A nearest-neighbor Zn_Ga–Vac_N pair in Ga1 N1 (net charge +2 e) was studied in r2SCAN (remark: such values missed their lab check, which had only other elements), where its Ga 2p ΔBE (initial state, defective minus perfect crystal, 2-atom average at 2.9 Å from the defect center) equals 1.76 eV, its initial-state Ga 2p core-level shift ΔEB with respect to the perfect crystal for the atom at 3.0 Å from the defect centre equals 1.66 eV, its Ga 2p ΔBE (initial state, defective minus perfect crystal, 2-atom average at 3.7 Å from the defect center) equals 0.43 eV and its Ga 2p ΔBE (initial state, defective minus perfect crystal, 2-atom average at 3.9 Å from the defect center) equals 0.46 eV.